Computed values

compound & symmetry & system & theory & remark & result \\
\hline
La3Pd4Sb4 & Immm & (107)-oriented surface & RPBE & on (107), O next to La, H to La and Pd & ΔE‡(H2O* dissociation, RPBE) 0.56 eV; RPBE transition-state energy for H2O dissociation -0.02 eV; RPBE dissociative adsorption energy of H2O (adjacent fragments) -1.43 eV \\
TiW2Re & Immm & - & DFT-r2SCAN & - & formation energy per atom -0.24 eV/atom \\
Zr4Rh7Ge6 & Im-3m & (111)-oriented surface & RPBE & on (111), next to Rh and Zr & ΔE‡(N2* dissociation, RPBE) 2.04 eV; E_a(N2(g) dissociative adsorption, RPBE) 1.71 eV; RPBE dissociative adsorption energy of N2 (adjacent fragments) -0.27 eV; RPBE transition-state energy for N2 dissociation 1.706 eV \\
ordered HfGe0.25Si1.75 & P-1 & - & DFT-r2SCAN & - & bulk modulus B 133 GPa \\
Na2Hf(OH)6 & R-3 & - & DFT-HSE06 & - & theoretical E_g (direct) 6.56 eV \\
La5SbTe4 & I4/mmm & (110)-oriented surface & r2SCAN+rVV10 & - & work function φ 2.97 eV \\
Zr3AsTe3 & P63/m & - & DFT-r2SCAN & - & total magnetic moment per atom 0.00 μB per atom \\
La2Sc2Ge2O & I4/mmm & - & r2SCAN+rVV10 & - & bulk modulus B 84 GPa \\
Y4Pt3 & I-43d & - & DFT-PBEsol & - & atomic volume 22.9 Å³/atom \\
La12Y11BiO24(O2)12 & Cm & - & DFT-r2SCAN & - & shear modulus 56 GPa; Young modulus 148 GPa \\
Pb15BiSe16 & Im-3m & - & r2SCAN+rVV10 & - & atomic volume 28.9 Å³/atom \\
Cu6Al5 & Cm & - & DFT-r2SCAN & - & average formation energy E_f for a vacancy set 0.16 eV \\
Ca6Sn2O & Fm-3m & interstitial Ni & the study of a defect (r2SCAN, against HSE06's band edges) & - & defect formation enthalpy at mid-gap E_F under the growth conditions most favourable to the defect 1.24 eV; midgap interstitial formation energy E_form relative to the elemental phase 0.98 eV \\
CrMo17N36 & R3m & - & DFT-r2SCAN & - & formation energy per atom -0.39 eV/atom \\
BiSb3Se6 & P21/m & (20-1) surface, slab: large & learned potential, on a structure that it relaxed and DFT didn't & - & MLIP adsorption energy of CO at the MLIP-relaxed geometry, without DFT relaxation -0.19 eV \\
Pr3TmO6 & R-3 & - & DFT-r2SCAN & - & formation energy per atom -3.69 eV/atom \\
α-Pb3V2O8 & - & - & G0W0@r2SCAN (with r2SCAN's spin-orbit coupling added) & - & theoretical direct bandgap E_g,dir (G0W0 with SOC) 4.49 eV; theoretical difference between the direct and fundamental band gaps (G0W0+SOC) 0.06 eV \\
kyanite (Al2SiO5) & P-1 & interstitial C & the study of a defect (r2SCAN, against HSE06's band edges) & - & defect formation enthalpy at mid-gap E_F under the growth conditions most favourable to the defect 7.22 eV; midgap interstitial formation energy E_form relative to the elemental phase 7.22 eV \\
Hg8Zn3FeTe12 & P1 & - & r2SCANh & - & atomic volume 32.8 Å³/atom \\
perovskite MnVO3 & Pnma & neutral vacancy on the vanadium sublattice, V-rich chemical potentials & r2SCAN+U & - & defect formation enthalpy ΔH_f 5.23 eV \\
Ba6Ge5N2 & Pmmn & - & DFT-r2SCAN & - & density ρ 5.27 g/cm^3; formation energy with respect to competing phases -3 meV per atom; atomization energy per atom 3.91 eV/atom; Fermi-level density of states 0.19 per eV per atom \\
K2NiF4-type Sr2VO4 & - & (100)-oriented surface & DFT-r2SCAN & on (100), C next to Sr, H to O and Sr & dissociative adsorption barrier of gas-phase CH4 (r2SCAN) 0.646 eV; dissociation barrier of adsorbed CH4 (r2SCAN) 0.87 eV; r²SCAN transition state energy for dissociative chemisorption of CH4 0.65 eV \\
KAg2NbSe4 & Ama2 & - & G0W0 with spin-orbit coupling & - & theoretical band gap E_g 2.47 eV \\
alpha-Zr & P63/mmc & - & RPBE & −0.64 eV and −0.89 eV on other faces & E_ads(H) from RPBE -0.93 eV \\
211 MAX phase Zr2AlC & - & chlorine interstitial defect & DFT-r2SCAN & - & net spin moment change of the simulation cell after inserting one chlorine atom 0.00 μB \\
CaCdO2 & R-3m & (10-14)-oriented surface, sites: 2 & the study of adsorption in the RPA (on RPBE's orbitals and r2SCAN+rVV10's structures) & - & RPA adsorption energy of CO -0.14 eV; ΔE_RPA(top − best non-top site) for CO -0.38 eV \\
Ca2Rh3Si & R-3m & (0001)-oriented surface & DFT-r2SCAN & - & surface energy 1.36 J m-2 \\
FeNi15Sb4 & P21/m & - & DFT-r2SCAN & - & ⟨γ⟩_Wulff 1.38 J m-2; area fraction of the dominant facet family in the Wulff shape 34 % \\
KCaAsTe3 & P21/c & - & r2SCAN+rVV10 & - & total magnetic moment per atom 0.00 μB per atom \\
Co4Pt & I4/m & - & r2SCAN+rVV10 & - & shear modulus 87 GPa; Young modulus 230 GPa \\
cubic TaC & - & - & DFT (LDA) & - & total magnetic moment per atom 0.00 μB per atom \\
KLiS2O7 & P-1 & - & DFT-r2SCAN & - & atomic volume 13.0 Å³/atom \\